Simulation summary

Ta3WNi2 (Fmm2); r2SCAN; majority-minus-minority spin polarisation of the current: 0.00 %; minimum plasma energy ħω_p over all directions: 3.12 eV; largest principal value of the plasma frequency tensor: 3.69 eV; resistivity scaling figure of merit ρ_0 × λ: 14.0 10⁻¹⁶ Ω m²; best-axis ρλ product: 12.5 10⁻¹⁶ Ω m²; ρ_0λ along the worst transport axis: 15.8 10⁻¹⁶ Ω m²
VRu2Os3 (P-62m, hexagonal); r2SCAN; majority-minus-minority spin polarisation of the current: 0.00 %; minimum plasma energy ħω_p over all directions: 5.13 eV; largest principal value of the plasma frequency tensor: 5.82 eV; resistivity scaling figure of merit ρ_0 × λ: 7.1 10⁻¹⁶ Ω m²; best-axis ρλ product: 5.3 10⁻¹⁶ Ω m²; ρ_0λ along the worst transport axis: 8.6 10⁻¹⁶ Ω m²
Ta3Ni2Si (Fd-3m); r2SCAN; majority-minus-minority spin polarisation of the current: 0.00 %; minimum plasma energy ħω_p over all directions: 1.55 eV; largest principal value of the plasma frequency tensor: 1.55 eV; resistivity scaling figure of merit ρ_0 × λ: 31.1 10⁻¹⁶ Ω m²; best-axis ρλ product: 31.1 10⁻¹⁶ Ω m²; ρ_0λ along the worst transport axis: 31.1 10⁻¹⁶ Ω m²
VRu3Ir3 (P63/m, hexagonal); r2SCAN; majority-minus-minority spin polarisation of the current: 0.00 %; minimum plasma energy ħω_p over all directions: 4.22 eV; largest principal value of the plasma frequency tensor: 4.38 eV; resistivity scaling figure of merit ρ_0 × λ: 12.8 10⁻¹⁶ Ω m²; best-axis ρλ product: 12.3 10⁻¹⁶ Ω m²; ρ_0λ along the worst transport axis: 14.1 10⁻¹⁶ Ω m²